Calculated properties

crystal, space group, case, method, remark, result
YRhZn11, C2/m, -, r²SCAN, "metallic, and in good metals electrons carry most of the heat", bulk over shear modulus 2.08; longitudinal sound speed 4.68 km/s; transverse sound speed 2.53 km/s; mean sound speed 2.83 km/s; Debye temperature 340 K; minimum lattice thermal conductivity 0.89 W/(m K)
PtCa2GeSi2, #69, -, r²SCAN, -, bulk modulus 77 GPa
Sn2PtFeTa2, #122, -, r2SCAN shifted to the HSE06 gap, -, refractive index at long wavelengths 4.19; electronic permittivity 17.6; refractive index at 589 nm 5.79; birefringence at long wavelengths 0.026; birefringence at 589 nm 0.183; onset of direct absorption at 1 per μm 2.15 eV
Ba3IrO5, Immm, 193Ir Mössbauer spectrum, r²SCAN, -, isomer shift against Ir metal (Ir) -1.18 mm/s
PdCuSn4, I4/mcm, -, r²SCAN, -, "electrons per atom (filled shells, Sn 5p) 2.5; band centre from the Fermi level (filled shells, Sn 5p) -3.68 eV"
GaGeV8S16, P-4m2, -, r²SCAN, -, electron effective mass 4.30 electron masses
GaNi8As2, #71, -, r²SCAN, -, elastic constant (C44) 94.9 GPa; elastic constant (C55) 76.0 GPa; elastic constant (C66) 97.1 GPa
ClF, P21/c, -, r2SCAN+rVV10, -, distance to the next valence band 0.12 eV